Computed values

r²SCAN+D3(BJ) gives US₂Cl₂ (space group R-3m) a density of 4.502 g/cm³, a mean distance to the nearest neighbour of 2.518 Å and a mean distance from S to its nearest neighbour of 2.273 Å.